crystal	system	theory	remark	result
gaseous SiH2(NEt2)	name: (diethylamido)dihydridosilicon	binary-encounter-Bethe (BEB) theory on G0W0 levels//ωB97X-D3(BJ)	not checked against measurements	8 eV total electron ionisation (EI) cross-section 0.135 Å²; 10 eV total electron ionisation (EI) cross-section 0.558 Å²; 12 eV total electron ionisation (EI) cross-section 1.15 Å²; 15 eV total electron ionisation (EI) cross-section 3.03 Å²; 20 eV total electron ionisation (EI) cross-section 7.25 Å²; 30 eV total electron ionisation (EI) cross-section 13.3 Å²
gaseous Pt(cod)	name: (1,5-cyclooctadiene)platinum	binary-encounter-Bethe (BEB) theory on G0W0 levels//ωB97X-D3(BJ)	not checked against measurements	8 eV total electron ionisation (EI) cross-section 0.102 Å²; 10 eV total electron ionisation (EI) cross-section 1.54 Å²; 12 eV total electron ionisation (EI) cross-section 3.60 Å²; 15 eV total electron ionisation (EI) cross-section 7.54 Å²; 20 eV total electron ionisation (EI) cross-section 14.3 Å²; 30 eV total electron ionisation (EI) cross-section 23.4 Å²
gaseous Ni(C2H4)	name: (ethylene)nickel	binary-encounter-Bethe (BEB) theory on G0W0 levels//ωB97X-D3(BJ)	not checked against measurements	8 eV total electron ionisation (EI) cross-section 0.290 Å²; 10 eV total electron ionisation (EI) cross-section 0.975 Å²; 12 eV total electron ionisation (EI) cross-section 1.75 Å²; 15 eV total electron ionisation (EI) cross-section 3.05 Å²; 20 eV total electron ionisation (EI) cross-section 5.23 Å²; 30 eV total electron ionisation (EI) cross-section 8.28 Å²
gaseous Ru(C2H4)	name: (ethylene)ruthenium	binary-encounter-Bethe (BEB) theory on Hartree-Fock orbitals with an ωB97M-V threshold	not checked against measurements	8 eV total electron ionisation (EI) cross-section 0.136 Å²; 10 eV total electron ionisation (EI) cross-section 0.888 Å²; 12 eV total electron ionisation (EI) cross-section 1.98 Å²
gaseous ZrClBr	name: bromochlorozirconium	binary-encounter-Bethe (BEB) theory on G0W0 levels//ωB97X-D3(BJ)	not checked against measurements	8 eV total electron ionisation (EI) cross-section 0.0616 Å²; 10 eV total electron ionisation (EI) cross-section 0.593 Å²; 12 eV total electron ionisation (EI) cross-section 1.40 Å²; 15 eV total electron ionisation (EI) cross-section 3.89 Å²; 20 eV total electron ionisation (EI) cross-section 7.21 Å²; 30 eV total electron ionisation (EI) cross-section 10.9 Å²
gaseous VI	name: vanadium monoiodide	binary-encounter-Bethe (BEB) theory on G0W0 levels//ωB97X-D3(BJ)	not checked against measurements	8 eV total electron ionisation (EI) cross-section 0.0520 Å²; 10 eV total electron ionisation (EI) cross-section 0.829 Å²; 12 eV total electron ionisation (EI) cross-section 2.40 Å²; 15 eV total electron ionisation (EI) cross-section 4.41 Å²; 20 eV total electron ionisation (EI) cross-section 6.73 Å²; 30 eV total electron ionisation (EI) cross-section 9.32 Å²
gaseous AlH(OSiMe3)	name: hydrido(trimethylsiloxo)aluminium	binary-encounter-Bethe (BEB) theory on G0W0 levels//ωB97X-D3(BJ)	not checked against measurements	8 eV total electron ionisation (EI) cross-section 0.0105 Å²; 10 eV total electron ionisation (EI) cross-section 0.363 Å²; 12 eV total electron ionisation (EI) cross-section 0.993 Å²; 15 eV total electron ionisation (EI) cross-section 2.97 Å²; 20 eV total electron ionisation (EI) cross-section 7.40 Å²; 30 eV total electron ionisation (EI) cross-section 13.3 Å²
gaseous MoO(OMe)2	name: dimethoxooxomolybdenum	binary-encounter-Bethe (BEB) theory on G0W0 levels//ωB97X-D3(BJ)	not checked against measurements; a ground state's spin is unsure	8 eV total electron ionisation (EI) cross-section 0.156 Å²; 10 eV total electron ionisation (EI) cross-section 0.616 Å²; 12 eV total electron ionisation (EI) cross-section 1.20 Å²; 15 eV total electron ionisation (EI) cross-section 2.86 Å²; 20 eV total electron ionisation (EI) cross-section 6.16 Å²; 30 eV total electron ionisation (EI) cross-section 11.0 Å²
gaseous Fe(CO)4(NCMe)	name: (acetonitrile)tetracarbonyliron	binary-encounter-Bethe (BEB) theory on G0W0 levels//ωB97X-D3(BJ)	not checked against measurements	8 eV total electron ionisation (EI) cross-section 0.168 Å²; 10 eV total electron ionisation (EI) cross-section 0.802 Å²; 12 eV total electron ionisation (EI) cross-section 1.45 Å²; 15 eV total electron ionisation (EI) cross-section 2.54 Å²; 20 eV total electron ionisation (EI) cross-section 6.63 Å²; 30 eV total electron ionisation (EI) cross-section 13.6 Å²
gaseous Hf(OiPr)	name: isopropoxohafnium	binary-encounter-Bethe (BEB) theory on Hartree-Fock orbitals with an ωB97M-V threshold	not checked against measurements; its ionization threshold is unsure	8 eV total electron ionisation (EI) cross-section 1.38 Å²; 10 eV total electron ionisation (EI) cross-section 2.91 Å²; 12 eV total electron ionisation (EI) cross-section 4.08 Å²; 15 eV total electron ionisation (EI) cross-section 5.77 Å²
gaseous Zn(acac)	name: (acetylacetonato)zinc	binary-encounter-Bethe (BEB) theory on G0W0 levels//ωB97X-D3(BJ)	not checked against measurements	8 eV total electron ionisation (EI) cross-section 0.0919 Å²; 10 eV total electron ionisation (EI) cross-section 0.586 Å²; 12 eV total electron ionisation (EI) cross-section 1.35 Å²; 15 eV total electron ionisation (EI) cross-section 2.86 Å²; 20 eV total electron ionisation (EI) cross-section 6.36 Å²; 30 eV total electron ionisation (EI) cross-section 11.7 Å²
gaseous Ti(SiMe3)(OMe)3	name: trimethoxo(trimethylsilyl)titanium	binary-encounter-Bethe (BEB) theory on G0W0 levels//ωB97X-D3(BJ)	not checked against measurements	8 eV total electron ionisation (EI) cross-section 0.0539 Å²; 10 eV total electron ionisation (EI) cross-section 0.473 Å²; 12 eV total electron ionisation (EI) cross-section 1.86 Å²; 15 eV total electron ionisation (EI) cross-section 5.04 Å²; 20 eV total electron ionisation (EI) cross-section 12.4 Å²; 30 eV total electron ionisation (EI) cross-section 22.7 Å²
gaseous Fe(CO)4(SMe2)	name: tetracarbonyl(dimethyl sulfide)iron	binary-encounter-Bethe (BEB) theory on G0W0 levels//ωB97X-D3(BJ)	not checked against measurements	8 eV total electron ionisation (EI) cross-section 0.102 Å²; 10 eV total electron ionisation (EI) cross-section 0.675 Å²; 12 eV total electron ionisation (EI) cross-section 1.46 Å²; 15 eV total electron ionisation (EI) cross-section 2.86 Å²; 20 eV total electron ionisation (EI) cross-section 7.66 Å²; 30 eV total electron ionisation (EI) cross-section 15.7 Å²
gaseous SiMe2(NMe2)	name: (dimethylamido)dimethylsilicon	binary-encounter-Bethe (BEB) theory on G0W0 levels//ωB97X-D3(BJ)	not checked against measurements	8 eV total electron ionisation (EI) cross-section 0.238 Å²; 10 eV total electron ionisation (EI) cross-section 0.738 Å²; 12 eV total electron ionisation (EI) cross-section 1.47 Å²; 15 eV total electron ionisation (EI) cross-section 3.27 Å²; 20 eV total electron ionisation (EI) cross-section 7.61 Å²; 30 eV total electron ionisation (EI) cross-section 13.7 Å²
gaseous TaH2Cl2	name: dichlorodihydridotantalum	binary-encounter-Bethe (BEB) theory on G0W0 levels//ωB97X-D3(BJ)	not checked against measurements	8 eV total electron ionisation (EI) cross-section 0.0178 Å²; 10 eV total electron ionisation (EI) cross-section 0.233 Å²; 12 eV total electron ionisation (EI) cross-section 0.482 Å²; 15 eV total electron ionisation (EI) cross-section 2.19 Å²; 20 eV total electron ionisation (EI) cross-section 5.51 Å²; 30 eV total electron ionisation (EI) cross-section 9.49 Å²
gaseous B(AsH3)	name: (arsine)boron	binary-encounter-Bethe (BEB) theory on G0W0 levels//ωB97X-D3(BJ)	not checked against measurements	8 eV total electron ionisation (EI) cross-section 0.217 Å²; 10 eV total electron ionisation (EI) cross-section 0.829 Å²; 12 eV total electron ionisation (EI) cross-section 1.59 Å²; 15 eV total electron ionisation (EI) cross-section 2.70 Å²; 20 eV total electron ionisation (EI) cross-section 4.75 Å²; 30 eV total electron ionisation (EI) cross-section 7.13 Å²
gaseous Ge(OH)	name: hydroxogermanium	binary-encounter-Bethe (BEB) theory on G0W0 levels//ωB97X-D3(BJ)	not checked against measurements	8 eV total electron ionisation (EI) cross-section 0.201 Å²; 10 eV total electron ionisation (EI) cross-section 0.656 Å²; 12 eV total electron ionisation (EI) cross-section 1.06 Å²; 15 eV total electron ionisation (EI) cross-section 1.90 Å²; 20 eV total electron ionisation (EI) cross-section 3.18 Å²; 30 eV total electron ionisation (EI) cross-section 4.77 Å²
gaseous AlMe(OMe)	name: methoxo(methyl)aluminium	binary-encounter-Bethe (BEB) theory on G0W0 levels//ωB97X-D3(BJ)	not checked against measurements	8 eV total electron ionisation (EI) cross-section 0.0681 Å²; 10 eV total electron ionisation (EI) cross-section 0.418 Å²; 12 eV total electron ionisation (EI) cross-section 0.940 Å²; 15 eV total electron ionisation (EI) cross-section 2.21 Å²; 20 eV total electron ionisation (EI) cross-section 4.82 Å²; 30 eV total electron ionisation (EI) cross-section 8.35 Å²
gaseous Nb(OH)4	name: tetrahydroxoniobium	binary-encounter-Bethe (BEB) theory on G0W0 levels//ωB97X-D3(BJ)	not checked against measurements	8 eV total electron ionisation (EI) cross-section 0.125 Å²; 10 eV total electron ionisation (EI) cross-section 0.344 Å²; 12 eV total electron ionisation (EI) cross-section 0.633 Å²; 15 eV total electron ionisation (EI) cross-section 2.10 Å²; 20 eV total electron ionisation (EI) cross-section 4.84 Å²; 30 eV total electron ionisation (EI) cross-section 8.70 Å²
gaseous MoOCl(NMe2)	name: chloro(dimethylamido)oxomolybdenum	binary-encounter-Bethe (BEB) theory on G0W0 levels//ωB97X-D3(BJ)	not checked against measurements; a ground state's spin is unsure	8 eV total electron ionisation (EI) cross-section 0.00933 Å²; 10 eV total electron ionisation (EI) cross-section 0.299 Å²; 12 eV total electron ionisation (EI) cross-section 0.982 Å²; 15 eV total electron ionisation (EI) cross-section 3.03 Å²; 20 eV total electron ionisation (EI) cross-section 7.09 Å²; 30 eV total electron ionisation (EI) cross-section 12.7 Å²
gaseous Cr(CO)4(OH2)	name: aquatetracarbonylchromium	binary-encounter-Bethe (BEB) theory on G0W0 levels//ωB97X-D3(BJ)	not checked against measurements	8 eV total electron ionisation (EI) cross-section 0.209 Å²; 10 eV total electron ionisation (EI) cross-section 0.931 Å²; 12 eV total electron ionisation (EI) cross-section 1.59 Å²; 15 eV total electron ionisation (EI) cross-section 2.64 Å²; 20 eV total electron ionisation (EI) cross-section 6.19 Å²; 30 eV total electron ionisation (EI) cross-section 12.0 Å²
gaseous Cu(acac)(py)	name: (acetylacetonato)(pyridine)copper	binary-encounter-Bethe (BEB) theory on Hartree-Fock orbitals with an ωB97M-V threshold	not checked against measurements; its ionization threshold is unsure	8 eV total electron ionisation (EI) cross-section 0.117 Å²; 10 eV total electron ionisation (EI) cross-section 0.682 Å²; 12 eV total electron ionisation (EI) cross-section 1.61 Å²; 15 eV total electron ionisation (EI) cross-section 3.62 Å²; 20 eV total electron ionisation (EI) cross-section 8.64 Å²; 30 eV total electron ionisation (EI) cross-section 17.1 Å²
gaseous P(NH2)(NHtBu)2	name: aminobis(tert-butylamino)phosphine	binary-encounter-Bethe (BEB) theory on Hartree-Fock orbitals with an ωB97M-V threshold	not checked against measurements	8 eV total electron ionisation (EI) cross-section 0.0259 Å²; 10 eV total electron ionisation (EI) cross-section 0.546 Å²; 12 eV total electron ionisation (EI) cross-section 1.36 Å²; 15 eV total electron ionisation (EI) cross-section 3.74 Å²; 20 eV total electron ionisation (EI) cross-section 10.3 Å²; 30 eV total electron ionisation (EI) cross-section 20.4 Å²
gaseous MoCp2H	name: bis(cyclopentadienyl)hydridomolybdenum	binary-encounter-Bethe (BEB) theory on G0W0 levels//ωB97X-D3(BJ)	not checked against measurements	8 eV total electron ionisation (EI) cross-section 0.745 Å²; 10 eV total electron ionisation (EI) cross-section 2.15 Å²; 12 eV total electron ionisation (EI) cross-section 4.42 Å²; 15 eV total electron ionisation (EI) cross-section 8.38 Å²; 20 eV total electron ionisation (EI) cross-section 15.1 Å²; 30 eV total electron ionisation (EI) cross-section 24.4 Å²
gaseous SnMe(NMe2)2	name: bis(dimethylamido)(methyl)tin	binary-encounter-Bethe (BEB) theory on G0W0 levels//ωB97X-D3(BJ)	not checked against measurements	8 eV total electron ionisation (EI) cross-section 0.197 Å²; 10 eV total electron ionisation (EI) cross-section 1.10 Å²; 12 eV total electron ionisation (EI) cross-section 2.36 Å²; 15 eV total electron ionisation (EI) cross-section 4.94 Å²; 20 eV total electron ionisation (EI) cross-section 10.7 Å²; 30 eV total electron ionisation (EI) cross-section 18.7 Å²
gaseous IrCp(cod)	name: (1,5-cyclooctadiene)(cyclopentadienyl)iridium	binary-encounter-Bethe (BEB) theory on G0W0 levels//ωB97X-D3(BJ)	not checked against measurements	8 eV total electron ionisation (EI) cross-section 0.280 Å²; 10 eV total electron ionisation (EI) cross-section 1.94 Å²; 12 eV total electron ionisation (EI) cross-section 4.56 Å²; 15 eV total electron ionisation (EI) cross-section 9.79 Å²; 20 eV total electron ionisation (EI) cross-section 19.1 Å²; 30 eV total electron ionisation (EI) cross-section 32.0 Å²
gaseous Sc(OMe)2	name: dimethoxoscandium	binary-encounter-Bethe (BEB) theory on G0W0 levels//ωB97X-D3(BJ)	not checked against measurements	8 eV total electron ionisation (EI) cross-section 0.576 Å²; 10 eV total electron ionisation (EI) cross-section 1.03 Å²; 12 eV total electron ionisation (EI) cross-section 1.94 Å²; 15 eV total electron ionisation (EI) cross-section 3.36 Å²; 20 eV total electron ionisation (EI) cross-section 6.34 Å²; 30 eV total electron ionisation (EI) cross-section 10.4 Å²
gaseous NbO(OMe)	name: methoxooxoniobium	binary-encounter-Bethe (BEB) theory on Hartree-Fock orbitals with an ωB97M-V threshold	not checked against measurements	8 eV total electron ionisation (EI) cross-section 0.0906 Å²; 10 eV total electron ionisation (EI) cross-section 0.592 Å²; 12 eV total electron ionisation (EI) cross-section 1.04 Å²
gaseous TiH2	name: titanium dihydride	binary-encounter-Bethe (BEB) theory on G0W0 levels//ωB97X-D3(BJ)	not checked against measurements	8 eV total electron ionisation (EI) cross-section 0.0184 Å²; 10 eV total electron ionisation (EI) cross-section 0.300 Å²; 12 eV total electron ionisation (EI) cross-section 1.06 Å²; 15 eV total electron ionisation (EI) cross-section 2.21 Å²; 20 eV total electron ionisation (EI) cross-section 3.58 Å²; 30 eV total electron ionisation (EI) cross-section 4.98 Å²
gaseous Fe(CO)4(CNMe)	name: tetracarbonyl(methyl isocyanide)iron	binary-encounter-Bethe (BEB) theory on G0W0 levels//ωB97X-D3(BJ)	not checked against measurements	8 eV total electron ionisation (EI) cross-section 0.0941 Å²; 10 eV total electron ionisation (EI) cross-section 0.645 Å²; 12 eV total electron ionisation (EI) cross-section 1.26 Å²; 15 eV total electron ionisation (EI) cross-section 2.40 Å²; 20 eV total electron ionisation (EI) cross-section 6.41 Å²; 30 eV total electron ionisation (EI) cross-section 13.4 Å²